{"compound": "Li2RhPd", "space_group": "Fm-3m, no. 225", "method": "DFT-PBE", "magnetic moment [μB per atom]": 0.00}
{"compound": "Y2C2As", "space_group": "C2/m, no. 12", "method": "DFT-r2SCAN", "E_f [eV atom⁻¹]": -0.90}
{"compound": "SrGa4", "space_group": "I4/mmm, no. 139", "method": "r2SCAN+rVV10", "E_f [eV atom⁻¹]": -0.49}
{"compound": "Zn2SiS4", "space_group": "Pc, no. 7", "method": "DFT-PBE", "ρ [g/cm³]": 3.27, "energy above the convex hull of competing phases [meV per atom]": 40, "cohesive energy (E_coh) [eV atom⁻¹]": 3.44}
{"compound": "Mn3Ag3SbAs2", "space_group": "P-62m, no. 189", "method": "DFT-r2SCAN", "magnetic moment [μB per atom]": 0.00}
{"compound": "FeVF8", "space_group": "C2/m, no. 12", "method": "r2SCAN+U", "magnetic moment [μB per atom]": 0.00}
{"compound": "AuTaBr8", "space_group": "P-1, no. 2", "method": "r2SCAN+D4", "E_f [eV atom⁻¹]": -0.70}
{"compound": "ScTi2Fe2Al3", "space_group": "P4mm", "method": "DFT-PBE", "mean atomic volume [A^3/atom]": 15.0}